{"compound": "Na₂MnSnCl₆", "space_group": "R3", "method": "HISS", "mean atomic volume [Å³ per atom]": 25.7}